When the aqueous cleavage of the Zr-O bond of Zr(OSiH3)2(OH)-OSiH3 (a cluster model of a silicate of Zr) by H2O2 (keeping its O-O bond) (3 further explicit waters, etchant at 1 mol/L, a path on which the metal first binds the new group) is calculated with ωB97M-V/C-PCM//B3LYP-D4 (remark: this method missed its lab check; includes the metal's uptake of water; the metal may hold too few waters; forms with a further bridge, which can be much lower, were left out), the Gibbs energy of the reactant complex relative to the separated reactants (25 °C) is -43.1 kJ/mol, the Gibbs energy of the first transition state relative to the separated reactants (Zr-O forms, 25 °C) is -2.1 kJ/mol, the Gibbs energy of the first intermediate relative to the separated reactants (with the bond whole and a new group other than water on the metal, 25 °C) is -33.0 kJ/mol, the Gibbs energy of the second transition state relative to the separated reactants (2 H transfers, 25 °C) is -11.4 kJ/mol, the Gibbs energy of the second intermediate relative to the separated reactants (with the bond whole and a new group other than water on the metal, 25 °C) is -35.2 kJ/mol and the Gibbs energy of the third transition state relative to the separated reactants (2 H transfers, 25 °C) is -21.8 kJ/mol.